Computed values

| formula | functional | work of separation [J/m²] | shortest distance across [Å] | interface dipole [eV] |
|---|---|---|---|---|
| cubic CdTe(110)/cubic BAs(110) interface | r²SCAN+rVV10 | 0.727 | 2.38 | -0.739 |